First-principles data

Task: estimate the hybrid DFT (HSE06) result for KRbS4Sb2 (#5) (+1.6% biaxial strain parallel to (001)).
Answer: longest distance from Rb to its first shell of neighbours 3.416 Å and strain normal to the (001) plane -0.602 %